DFT results

crystal, space group, method, result
Ca₃LaAs₃, P2₁3, r2SCAN+rVV10, electron DOS effective mass 4.9 m0; effective conduction band density of states (300 K) 2.7e+20 cm^-3; energy separation to the next conduction band 0.00 eV; effective mass of a hole (m*_h) 0.45 m0; hole DOS mass m_dh 0.86 m0; effective density of states at the valence band edge at 300 K 2e+19 cm^-3
Ba3Ir2O9, R-3c, r²SCAN, electron DOS effective mass 16 m0; effective conduction band density of states (300 K) 1.6e+21 cm^-3; gap to the next-higher conduction band in the same spin channel 0.00 eV; effective mass of a hole (m*_h) 4.5 m0; hole DOS mass m_dh 11 m0; effective density of states at the valence band edge at 300 K 9.5e+20 cm^-3
AgBCl₄, P4̄2c, r2SCAN+rVV10, electron DOS effective mass 0.46 m0; effective conduction band density of states (300 K) 7.9e+18 cm^-3; energy separation to the next conduction band 1.44 eV; effective mass of a hole (m*_h) 2.1 m0; hole DOS mass m_dh 2.0 m0; effective density of states at the valence band edge at 300 K 7.3e+19 cm^-3
SrZnF4, Cmc21, r²SCAN, electron DOS effective mass 0.54 m0; effective conduction band density of states (300 K) 1e+19 cm^-3; energy separation to the next conduction band 2.59 eV; effective mass of a hole (m*_h) 2.3 m0; hole DOS mass m_dh 9.4 m0; effective density of states at the valence band edge at 300 K 7.2e+20 cm^-3
FrTl₄Cl₅, Immm, r2SCAN+rVV10, electron DOS effective mass 0.76 m0; effective conduction band density of states (300 K) 1.7e+19 cm^-3; energy separation to the next conduction band 0.17 eV; effective mass of a hole (m*_h) 0.91 m0; hole DOS mass m_dh 1.4 m0; effective density of states at the valence band edge at 300 K 4.2e+19 cm^-3
Cs2BaUSe4, P2/m, r2SCAN+rVV10, electron DOS effective mass 2.2 m0; effective conduction band density of states (300 K) 8.2e+19 cm^-3; gap to the next-higher conduction band in the same spin channel 0.22 eV; energy separation to the opposite-spin conduction band minimum 0.99 eV; effective mass of a hole (m*_h) 2.3 m0; hole DOS mass m_dh 2.5 m0
MoTeSe, P6̄m2, r2SCAN+rVV10, electron DOS effective mass 2.0 m0; effective conduction band density of states (300 K) 7e+19 cm^-3; energy separation to the next conduction band 0.87 eV; effective mass of a hole (m*_h) 1.4 m0; hole DOS mass m_dh 2.4 m0; effective density of states at the valence band edge at 300 K 9.3e+19 cm^-3
AcScTeO₆, P312, r²SCAN, electron DOS effective mass 0.55 m0; effective conduction band density of states (300 K) 1e+19 cm^-3; energy separation to the next conduction band 2.44 eV; effective mass of a hole (m*_h) 5.2 m0; hole DOS mass m_dh 4.8 m0; effective density of states at the valence band edge at 300 K 2.7e+20 cm^-3
SrPdP6, C2/m, r²SCAN, electron DOS effective mass 0.44 m0; effective conduction band density of states (300 K) 7.2e+18 cm^-3; energy separation to the next conduction band 0.62 eV; effective mass of a hole (m*_h) 0.38 m0; hole DOS mass m_dh 0.67 m0; effective density of states at the valence band edge at 300 K 1.4e+19 cm^-3
KVO₂(SeO₄)·3H₂O, P2₁, r²SCAN, electron DOS effective mass 6.5 m0; effective conduction band density of states (300 K) 4.2e+20 cm^-3; energy separation to the next conduction band 0.00 eV; effective mass of a hole (m*_h) 48 m0; hole DOS mass m_dh 23 m0; effective density of states at the valence band edge at 300 K 2.8e+21 cm^-3
KAs, P2₁2₁2₁, r2SCAN+rVV10, electron DOS effective mass 0.62 m0; effective conduction band density of states (300 K) 1.2e+19 cm^-3; energy separation to the next conduction band 0.41 eV; effective mass of a hole (m*_h) 1.0 m0; hole DOS mass m_dh 1.7 m0; effective density of states at the valence band edge at 300 K 5.3e+19 cm^-3
Li₆CuB₄O₁₀, P1, r²SCAN, electron DOS effective mass 12 m0; effective conduction band density of states (300 K) 1.1e+21 cm^-3; gap to the next-higher conduction band in the same spin channel 2.78 eV; energy separation to the opposite-spin conduction band minimum 2.78 eV; effective mass of a hole (m*_h) 12 m0; hole DOS mass m_dh 14 m0
Ca₃LaBi₃, P2₁3, r2SCAN+rVV10, electron DOS effective mass 7.1 m0; effective conduction band density of states (300 K) 4.8e+20 cm^-3; energy separation to the next conduction band 0.00 eV; effective mass of a hole (m*_h) 0.33 m0; hole DOS mass m_dh 0.61 m0; effective density of states at the valence band edge at 300 K 1.2e+19 cm^-3
2H-tantalum(IV) sulfide, -, r2SCAN+rVV10, electron DOS effective mass 6.7 m0; effective conduction band density of states (300 K) 4.4e+20 cm^-3; gap to the next-higher conduction band in the same spin channel 0.00 eV; effective mass of a hole (m*_h) 1.5 m0; hole DOS mass m_dh 3.6 m0; effective density of states at the valence band edge at 300 K 1.7e+20 cm^-3
Cs₂LaGdS₄, P3̄m1, r2SCAN+rVV10, electron DOS effective mass 1.3 m0; effective conduction band density of states (300 K) 3.5e+19 cm^-3; gap to the next-higher conduction band in the same spin channel 0.02 eV; effective mass of a hole (m*_h) 2.7 m0; hole DOS mass m_dh 4.4 m0; effective density of states at the valence band edge at 300 K 2.3e+20 cm^-3
Ba₄NiTc₂O₁₂, R3̄m, r2SCAN+U, electron DOS effective mass 5.8 m0; effective conduction band density of states (300 K) 3.5e+20 cm^-3; gap to the next-higher conduction band in the same spin channel 0.03 eV; energy separation to the opposite-spin conduction band minimum 0.02 eV; effective mass of a hole (m*_h) 2.7 m0; hole DOS mass m_dh 6.5 m0
C₁₃H₁₂O₃, P2₁, r2SCAN+rVV10, electron DOS effective mass 8.7 m0; effective conduction band density of states (300 K) 6.4e+20 cm^-3; energy separation to the next conduction band 0.00 eV; effective mass of a hole (m*_h) 3.3 m0; hole DOS mass m_dh 5.6 m0; effective density of states at the valence band edge at 300 K 3.3e+20 cm^-3
Cu₄CoGe₂S₇, C2, r²SCAN, electron DOS effective mass 3.4 m0; effective conduction band density of states (300 K) 1.5e+20 cm^-3; gap to the next-higher conduction band in the same spin channel 0.03 eV; effective mass of a hole (m*_h) 0.89 m0; hole DOS mass m_dh 1.2 m0; effective density of states at the valence band edge at 300 K 3.1e+19 cm^-3
Ho2O3, Ia-3, r²SCAN, electron DOS effective mass 0.49 m0; effective conduction band density of states (300 K) 8.5e+18 cm^-3; energy separation to the next conduction band 0.69 eV; effective mass of a hole (m*_h) 4.3 m0; hole DOS mass m_dh 13 m0; effective density of states at the valence band edge at 300 K 1.1e+21 cm^-3
NaAg₂IrCl₆, R3̄, r²SCAN, electron DOS effective mass 7.7 m0; effective conduction band density of states (300 K) 5.3e+20 cm^-3; energy separation to the next conduction band 0.10 eV; effective mass of a hole (m*_h) 2.9 m0; hole DOS mass m_dh 6.4 m0; effective density of states at the valence band edge at 300 K 4.1e+20 cm^-3
Sr₂La₃PaN₆, C2/m, r²SCAN, electron DOS effective mass 1.2 m0; effective conduction band density of states (300 K) 3.5e+19 cm^-3; energy separation to the next conduction band 0.66 eV; effective mass of a hole (m*_h) 1.1 m0; hole DOS mass m_dh 3.0 m0; effective density of states at the valence band edge at 300 K 1.3e+20 cm^-3
C₁₂H₂₁NO₃S, P2₁, r2SCAN+rVV10, electron DOS effective mass 7.2 m0; effective conduction band density of states (300 K) 4.9e+20 cm^-3; energy separation to the next conduction band 0.00 eV; effective mass of a hole (m*_h) 5.5 m0; hole DOS mass m_dh 4.6 m0; effective density of states at the valence band edge at 300 K 2.5e+20 cm^-3
Ca₄MgSi₂N₆, Fddd, r²SCAN, electron DOS effective mass 0.53 m0; effective conduction band density of states (300 K) 9.6e+18 cm^-3; energy separation to the next conduction band 0.00 eV; effective mass of a hole (m*_h) 1.6 m0; hole DOS mass m_dh 4.3 m0; effective density of states at the valence band edge at 300 K 2.2e+20 cm^-3
Fe₄O(PO₄)₂, P2₁/c, r2SCAN+U, electron DOS effective mass 0.55 m0; effective conduction band density of states (300 K) 1e+19 cm^-3; gap to the next-higher conduction band in the same spin channel 0.25 eV; energy separation to the opposite-spin conduction band minimum 0.05 eV; hole DOS mass m_dh 11 m0; effective density of states at the valence band edge at 300 K 9.2e+20 cm^-3
Cs₃Pr₂PmSe₆, C2/m, r2SCAN+rVV10, electron DOS effective mass 1.2 m0; effective conduction band density of states (300 K) 3.4e+19 cm^-3; energy separation to the next conduction band 0.46 eV; effective mass of a hole (m*_h) 0.84 m0; hole DOS mass m_dh 1.5 m0; effective density of states at the valence band edge at 300 K 4.8e+19 cm^-3
TlCeTe₂, R3̄m, r2SCAN+rVV10, electron DOS effective mass 21 m0; effective conduction band density of states (300 K) 2.4e+21 cm^-3; gap to the next-higher conduction band in the same spin channel 0.00 eV; hole DOS mass m_dh 27 m0; effective density of states at the valence band edge at 300 K 3.6e+21 cm^-3; spacing between the uppermost valence band and the next one of like spin 0.05 eV
K₃Ce₂YSe₆, C2/m, r2SCAN+rVV10, electron DOS effective mass 9.9 m0; effective conduction band density of states (300 K) 7.8e+20 cm^-3; gap to the next-higher conduction band in the same spin channel 0.00 eV; hole DOS mass m_dh 32 m0; effective density of states at the valence band edge at 300 K 4.6e+21 cm^-3; spacing between the uppermost valence band and the next one of like spin 1.52 eV
Na2AgNiBr6, P1, r2SCAN+U+rVV10, electron DOS effective mass 2.2 m0; effective conduction band density of states (300 K) 8.3e+19 cm^-3; gap to the next-higher conduction band in the same spin channel 1.86 eV; effective mass of a hole (m*_h) 2.8 m0; hole DOS mass m_dh 4.0 m0; effective density of states at the valence band edge at 300 K 2e+20 cm^-3
RaSr2Sb2, P-3m1, r2SCAN+rVV10, electron DOS effective mass 1.3 m0; effective conduction band density of states (300 K) 3.9e+19 cm^-3; energy separation to the next conduction band 0.96 eV; effective mass of a hole (m*_h) 1.4 m0; hole DOS mass m_dh 3.0 m0; effective density of states at the valence band edge at 300 K 1.3e+20 cm^-3
Rb3Ac(BO3)2, P-3m1, r²SCAN, electron DOS effective mass 0.50 m0; effective conduction band density of states (300 K) 8.9e+18 cm^-3; energy separation to the next conduction band 2.20 eV; effective mass of a hole (m*_h) 3.1 m0; hole DOS mass m_dh 4.6 m0; effective density of states at the valence band edge at 300 K 2.4e+20 cm^-3
TlSr₂SbO₆, P2₁/c, r²SCAN, electron DOS effective mass 0.48 m0; effective conduction band density of states (300 K) 8.4e+18 cm^-3; energy separation to the next conduction band 2.14 eV; effective mass of a hole (m*_h) 3.4 m0; hole DOS mass m_dh 5.1 m0; effective density of states at the valence band edge at 300 K 2.9e+20 cm^-3
Cs₃Sc₂As₃, P2₁/m, r2SCAN+rVV10, electron DOS effective mass 2.7 m0; effective conduction band density of states (300 K) 1.1e+20 cm^-3; energy separation to the next conduction band 0.51 eV; effective mass of a hole (m*_h) 0.80 m0; hole DOS mass m_dh 0.79 m0; effective density of states at the valence band edge at 300 K 1.8e+19 cm^-3